(0001) surface of β-Si3N4 terminated by Cl (6.0 nm⁻²) and NH (6.0 nm⁻²), etch step (*N)2SiCl2 + HF(g) → (*N)SiCl2F + *NH (HF breaking the Si-N back bond; once the site has reacted with 1 HCl; the site also has a dative bond to *NH2), supercell cross-section 1.50 nm²
functional: transition-state theory on HSE06-D3(BJ)//r2SCAN+rVV10
remark: r2SCAN+rVV10 missed its lab check on barriers; a barrierless path may exist; includes the relief of any strain from the step before
log10 of the rate of crossing the barrier in s⁻¹ (from the gas at 1 Torr, per free site, 25 °C): -8.7
log10 of the rate of crossing the barrier in s⁻¹ (from the gas at 1 Torr, per free site, 250 °C): -4.1
log10 of the rate of crossing the barrier in s⁻¹ (from the gas at 1 Torr, per free site, 600 °C): -1.5

gaseous CH3CO, name: acetyl radical
functional: binary-encounter-Bethe (BEB) theory on G0W0 levels//ωB97X-D3(BJ)
remark: not checked against measurements
total electron-impact ionization cross section at 10 eV: 0.100 Å²
total electron-impact ionization cross section at 12 eV: 0.239 Å²
total electron-impact ionization cross section at 15 eV: 0.518 Å²
total electron-impact ionization cross section at 20 eV: 1.67 Å²
total electron-impact ionization cross section at 30 eV: 3.69 Å²
total electron-impact ionization cross section at 50 eV: 5.57 Å²

the gas-phase ligand exchange RuH2(O)F2 + SiH4 → RuH3(O)F + SiH3F
functional: PBE0-D3(BJ)//ωB97X-D3(BJ)
remark: not checked against measurements; a species has a lower, rearranged form
reaction enthalpy at 298 K: -150.2 kJ/mol

gaseous CFBr2I, name: dibromofluoroiodomethane
functional: binary-encounter-Bethe (BEB) theory on G0W0 levels//ωB97X-D3(BJ)
remark: this method missed its lab check
peak total electron-impact ionization cross section: 16.1 Å²

SiH3 on Co/Si-terminated CoSi(100) with 0.6 iPr-dad nm⁻² preadsorbed, 1.56 nm² cell, iPr-dad: 1,4-diisopropyl-1,4-diazabutadiene
functional: rev-vdW-DF2
shortest bond from adsorbate Si to surface Co: 2.27 Å
shortest bond from adsorbate Si to surface Si: 2.75 Å
shortest bond from adsorbate H to surface Co: 1.57 Å
longest Si-H bond length within the adsorbate: 1.78 Å

the reaction cyclo[CH(SiI3)CHCHCHCH]* → (Cp)* + SiI3* on Si-terminated hexagonal MoSi2(10-11)
functional: optB88-vdW//rev-vdW-DF2
remark: the same calculation in rev-vdW-DF2 missed its lab check
activation barrier from the adsorbed reactant: 1.15 eV
energy of the transition state relative to the gas-phase reactant: -0.55 eV

non-crystalline In–Ga–Zn oxide with [In]:[Ga]:[Zn] = 3:2:1, Ga atom (bonded to 4 O; 3.30 Å from the defect) at interstitial H (charge -1; as H on metal; nearest metals Ga at 1.7 Å, In at 2.1 Å, In at 2.1 Å, In at 2.9 Å and Ga at 3.2 Å)
functional: r2SCAN
remark: not checked against measurements; a learned potential made the glass; usually not the lowest form at this charge; without the cell's charged background, about 0.2 eV higher per unit of positive charge; with the core hole its sign may differ
initial-state Ga 1s binding-energy shift (relative to its element's mean in the defect-free film): 0.14 eV
initial-state Ga 1s binding-energy shift (relative to the same atom without the defect): -0.07 eV

amorphous InGaO_x (In/Ga = 1/5), O atom (of a hydroxyl; neighbours Ga at 1.95 Å (which has 5 O), Ga at 2.18 Å (5 O); H at 0.965 Å; 0.97 Å from the defect) at interstitial H (charge -1; as a hydroxyl; nearest metals Ga at 2.6 Å, Ga at 2.7 Å, Ga at 2.8 Å, Ga at 2.9 Å and Ga at 3.0 Å)
functional: HSE06 on r2SCAN geometries
remark: such values missed their lab check; a learned potential made the glass; metals trap two of the electrons, and in HSE06 such forms are almost never as stable as charge +1; includes a lasting rearrangement of the glass
quadrupole coupling C_Q of ¹⁷O: -7.05 MHz
field-gradient asymmetry η: 0.37

the gas-phase dissociative ionization e⁻ + VH(NHMe)3 → V(NHMe)3⁺ + H + 2 e⁻
functional: r2SCAN-D4//ωB97X-D3(BJ)
remark: not checked against measurements
thermochemical threshold energy at 0 K: 8.42 eV

amorphous-phase Ru45Si30O25, formed by rapid cooling of the melt
functional: r2SCAN on PBEsol geometries
remark: its elements have begun to separate, so it may depend on the cell's size; a learned potential made the glass
density of states at the Fermi level: 0.51 states/(eV atom)

cleavage of Ta(CH3)3Cl2* into Ta(CH2)(CH3)2Cl2* + H* on a TaSi2(10-12) slab terminated by Si and pre-covered by 3.9 N(CH3)2 per nm², cell cross-section 1.53 nm^2
functional: r2SCAN+rVV10//rev-vdW-DF2
remark: the same calculation in rev-vdW-DF2 missed its lab check on clean surfaces' barriers; the surface itself rearranges; the layer rearranges into a higher form than its reference, and a lower one may exist; getting through the layer probably has a higher barrier
activation barrier from the adsorbed reactant: 1.67 eV
energy of the transition state relative to the gas-phase reactant: 1.11 eV

bixbyite In2O3, substitutional potassium impurity at the indium site (K_In), indium site of S6 point symmetry, defect with charge -2 e
functional: r2SCAN + T-matrix
remark: not checked against measurements; the defect's scattering is probably a little low; a charged defect's resonance can depend on the cell's size; rough, as an atom is too loosely held to be harmonic
lowest resonant phonon-scattering frequency (sharp or broad, from the scattering phase shifts): 2.1 THz

Ti (space group P63/mmc), free-standing [10-10] nanowire (d = 0.42 nm), 4 atoms per period
functional: PBEsol on rescaled r2SCAN geometries
remark: this method missed its lab check on elements' work functions
work function: 3.29 eV

AlN, substitutional calcium impurity at the aluminum site (Ca_Al), charge 0, spin 1/2, about Cs symmetry, nucleus: Al with 4 N at 1.86 to 1.90 Å, 1.9 Å from the atom with the most spin, mean of 2 alike
functional: PBEsol on HSE06 geometries
remark: the isotropic part lacks core polarization
isotropic ²⁷Al hyperfine coupling a: -18.9 MHz
axial ²⁷Al hyperfine coupling b (A∥ = a + 2b): 0.44 MHz

CsCl-type RuAl Σ3 (111)[1-10] symmetric tilt boundary with Ni replacing Al, areal solute density 6.49 atoms/nm²
functional: r2SCAN + Landauer transport
remark: this method missed its lab check on pure metals' clean boundaries; the functionals differ widely on the added resistance; the functionals differ on the solute's moment; may not be converged
specific resistance of one spin channel alone (spin up): 4.51 fΩ m²
specific resistance of one spin channel alone (spin down): 3.92 fΩ m²

adsorbed AlH(CH3)2 on NiAl(110) (mixed Al/Ni termination, CH3 precoverage 5.3 nm⁻²), cell cross-section 0.94 nm^2
functional: r2SCAN+rVV10//rev-vdW-DF2
remark: the same calculation in rev-vdW-DF2 missed its lab check on clean surfaces
adsorption energy (negative if bound): -2.27 eV
change in adsorption energy from the clean surface (positive if weaker): -0.18 eV

sapphire (Al2O3), fluorine–vacancy defect pair (F_O–V_O), spin state with total moment 1 μB for defect charge +2 and 0 μB for defect charge +1
functional: DD-r2SCAN
remark: the pair isn't bound at some charges; such values missed their lab check
emission width at 0 K (electron capture at charge +2): 0.77 eV
emission width at 0 K (hole capture at charge +1): 0.81 eV

monoclinic HfO2, yttrium–vacancy defect pair (Y_Hf–V_O), charge +1, on the O site with 3 Hf at 2.04 to 2.14 Å, atom: Hf with 6 O at 2.02 to 2.15 Å, 2.3 Å from the defect
functional: HSE06 ΔSCF on r2SCAN geometries
remark: such values missed their lab check, which had only other elements; the frozen core may make Hf's shifts 10 to 20% too large
core-level Hf 4f binding-energy shift (relative to the perfect crystal): 0.45 eV

cassiterite (SnO2), substitutional manganese impurity at the tin site (Mn_Sn), charge +1, spin 2, about C2v symmetry, nucleus: Mn with 6 O at 1.85 to 2.05 Å, part of the defect and with the most spin
functional: r2SCAN on HSE06 geometries
remark: transition-metal guests' couplings missed their lab check; the orbital term is left out, and may be large
isotropic ⁵⁵Mn hyperfine coupling a: -88.7 MHz
axial ⁵⁵Mn hyperfine coupling b (A∥ = a + 2b): 3.47 MHz

polar orthorhombic (Pca21) Hf0.25Zr0.75O2 with Mg on 6.25% of the cation sites and compensating vacancies on 3.12% of the O sites, stress-free, one quasi-random Zr23Hf7Mg2O62 cell, single domain, axis 1 the long one and 3 along the polarization as counted from fluorite
functional: r2SCAN
remark: not checked against measurements
piezoelectric constant d33: -0.5 pm/V
piezoelectric constant d31: -1.5 pm/V
piezoelectric constant d32: -2.4 pm/V
piezoelectric constant d15: -0.7 pm/V
piezoelectric constant d24: 9.5 pm/V
piezoelectric constant d33,f of a clamped film (along c): -1.74 pm/V

adsorbed Au 4-mer on clean rutile-type TiO2(110), adsorbed without reacting with the surface
functional: PBEsol
remark: the same calculation in r2SCAN+rVV10 missed its lab check; depends on the slab's thickness
energy of the heaped or upright form less the flat-lying form: 0.27 eV

the reaction HCHO* → CH2* + O* on Ir(111) precovered with 2.5 Me-amd per nm², 1.61 nm² cell, Me-amd: N,N'-dimethylacetamidinate
functional: harmonic transition-state theory on rev-vdW-DF2
remark: this method missed its lab check on clean surfaces' barriers
log10 of the forward rate constant in s⁻¹ (200 °C): 1.8
log10 of the forward rate constant in s⁻¹ (300 °C): 3.8
log10 of the forward rate constant in s⁻¹ (400 °C): 5.2
log10 of the backward rate constant in s⁻¹ (300 °C, per site at unit coverages): 3.1

monoclinic ZrO2, substitutional osmium impurity at the zirconium site (Os_Zr), charge -2, atom: O with 3 Zr at 2.13 to 2.29 Å and 1 Os at 2.32 Å, 2.3 Å from the defect
functional: PBEsol ΔSCF on r2SCAN geometries
remark: such values missed their lab check
core-level O 1s binding-energy shift (relative to the same site in the perfect crystal): -0.65 eV
core-level O 1s binding-energy shift (relative to the mean over O's sites in the perfect crystal): -0.43 eV

amorphous SiO2 with 4.1 OH per nm², band of the umbrella of CH3 bonded to O (3 modes per cell) at the reacting site after the step O-H* + Si(nPr)(OMe)3 → O-Si(OMe)3* + C3H8, 1.5 nm² cell
functional: r2SCAN+rVV10
remark: such values missed their lab check in r2SCAN+rVV10; one small patch, and a learned potential made the glass; the product may have lower forms
harmonic wavenumber (intensity-weighted mean): 1471 cm-1
harmonic wavenumber with D in place of H: 1109 cm-1